Calculated properties

When the gallium-strontium pair (Ga_Hf–Sr_Hf) in ordered Hf₀.₅Zr₀.₅O₂ (Pc, No. 7) (polar orthorhombic phase, Hf and Zr in alternate (001) planes, charge -3, atom: Sr with 8 O at 2.34 to 3.10 Å, part of the defect) is calculated with PBEsol ΔSCF on r2SCAN geometries (remark: such values missed their lab check, which had only other elements), the Sr 3d core-level binding energy shift relative to substitutional Sr on the Hf site in charge state -2 is 0.15 eV.